Simulation summary

Formula, Space group, System, Method, Substitutional energy [eV]
monoclinic WAs2, C2/m, "Sc_{W}, 1 in 12", PBEsol, -2.12